Simulation summary

1. Mn6AlSi [C2/m]: r2SCAN calculated band gap 0.00 eV
2. Sr3Rh2 [Cmmm]: r2SCAN calculated band gap 0.00 eV
3. ullmannite-type PdSbSe: LDA calculated band gap 0.00 eV [measured: PdSbSe (phase not stated): band gap = 0 eV (a metal, no gap)]
4. antifluorite Rb2S [Fm-3m]: HSE06 calculated band gap 2.92 eV